Simulation summary

According to RPBE//rev-vdW-DF2, RuF₄ adsorbed on RuAl(110) exposing both Al and Ru atoms (remark: the same calculation in rev-vdW-DF2 missed its lab check on binding energies; some starts fell apart, so it may be short-lived) has an adsorption free energy in the harmonic approximation at 200 °C and 10 Pa of -2.14 eV, an adsorption free energy in the harmonic approximation at 300 °C and 10 Pa of -1.84 eV and an adsorption free energy in the harmonic approximation at 400 °C and 10 Pa of -1.55 eV.
At the HISS level, Ru on Ti's site in rutile TiO2 in P42/mnm (net spin 2 μB at charge 0 and 1 μB at charge -1) (remark: depends on the cell's size; such values missed their lab check) shows a full width at half maximum of the emission band at 0 K for electron capture at charge 0 of 0.57 eV.
According to r²SCAN, Rh-doped Cu Σ5 (310)[001] symmetric tilt grain boundary (fcc) (substituting for Cu 1.6 Å from the boundary plane, one solute atom per 0.81 nm²) (remark: this method missed its lab check) has an E_seg vs. substitutional solute in bulk Cu (E_seg < 0: segregation favored) of 0.03 eV.
At the HISS level, interstitial W in monoclinic HfO2 in P21/c (net spin 0 μB at charge 0 and 1 μB at charge -1) (remark: the spin is unsure; a lower electronic state was found; the host also self-traps holes; such values missed their lab check) shows a free-to-bound emission linewidth at 0 K (hole capture in charge state -1) of 0.39 eV.
At the HSE06-D3(BJ)//r²SCAN+rVV10 level, the reaction Si* + F* + NH3(g) → Si(NH2)* + HF(g) at a top Si atom (originally bonded to 3 N and 1 F) on β-Si3N4(0001) with 6.0 F and 6.0 NH per nm² (1.50 nm² cell) (remark: not checked against measurements) shows a ligand-uptake reaction energy of 0.82 eV.
According to ωB97X-D3(BJ), the gas-phase protolysis In(CH3)3 + (CH3)2NNH2 → In(CH3N(CH3)NH)(CH3)2 + CH4 has a molar activation entropy from infinitely separated reactants along the singlet reaction path at 1 bar and 298 K of -185.7 J/(mol K) and a ZPE contribution to ΔH‡ relative to the separated reactants on the singlet surface of -7.6 kJ/mol.
According to optB88-vdW//rev-vdW-DF2, the reaction NiCp(NO)* → Ni(cyclo[CCHCHCHCH])(NO)* + H* on Si-terminated NiSi2(111) precovered with 7.8 Cl per nm² (1.15 nm² cell) (remark: the same calculation in rev-vdW-DF2 missed its lab check on clean surfaces' barriers; the surface itself rearranges; the layer rearranges into a higher form than its reference, and a lower one may exist; any barrier to entering the layer is left out) has a transition-state energy relative to the gas-phase reactant of 1.89 eV.
At the harmonic transition-state theory on r²SCAN+rVV10//rev-vdW-DF2 level, the reaction Ru(MeCp)2* + H* → Ru(MeCp)* + MeCpH* on Ru(0001) precovered with 10.1 H per nm² (1.59 nm² cell, MeCpH: 1-methylcyclopentadiene) (remark: the same calculation in rev-vdW-DF2 missed its lab check on clean surfaces' barriers; the search may have missed a lower arrangement of the layer; the path may rise further; only an estimate, as no saddle converged; may be too fast, as any rise to the separated fragments isn't counted) shows a log10 of the forward rate constant in s⁻¹ at 200 °C, per site at unit coverages of 0.4, a log10 of the forward rate constant in s⁻¹ at 300 °C, per site at unit coverages of 2.5 and a log10 of the forward rate constant in s⁻¹ at 400 °C, per site at unit coverages of 4.0.
According to r²SCAN+rVV10//rev-vdW-DF2, SiH3Cl adsorbed on Ru/Si-terminated CsCl-type RuSi(110) precovered with 6.2 CO per nm² (0.97 nm² cell) (remark: the same calculation in rev-vdW-DF2 missed its lab check on clean surfaces; it may split as it lands) has a chemisorption or physisorption energy (negative if bound) of -1.27 eV.
According to ωB97X-D3(BJ), the gas-phase ligand exchange SiBr4 + Al(N(CH3)2)3 → SiBr3N(CH3)2 + Al(N(CH3)2)2Br has a molar activation entropy from infinitely separated reactants along the singlet reaction path at 1 bar and 298 K of -187.4 J/(mol K) and a ZPE contribution to ΔH‡ relative to the separated reactants on the singlet surface of 3.5 kJ/mol.
According to HSE06 on r²SCAN geometries, a Ga atom (bonded to 4 O; 2.91 Å from the defect) at interstitial H (charge -1; as H on metal; nearest metals Zn at 1.7 Å, Ga at 1.7 Å, Zn at 2.5 Å, Ga at 2.9 Å and Ga at 3.1 Å) in Ga-Zn-O in the amorphous phase (Ga:Zn at. ratio 5:1) (remark: such values missed their lab check; a learned potential made the glass; usually not the lowest form at this charge) has a gallium-71 quadrupolar coupling C_Q of -19.3 MHz.
At the HSE06 ΔSCF on r²SCAN+rVV10 geometries level, a C atom (bonded to H, 2 C and Ru, and to Zr of the surface) of intact adsorbed Ru(EtCp)2 on hydroxylated monoclinic ZrO₂(1̄11) surface (4.5 bridging OH/nm²) (coverage 0.75 per nm²) (remark: not checked against measurements) shows a core-level C 1s binding-energy shift (relative to C bonded to H, 2 C and Ru in gaseous Ru(EtCp)2, 1.43, 1.43 and 2.18 Å from its heavy neighbours) of -0.68 eV.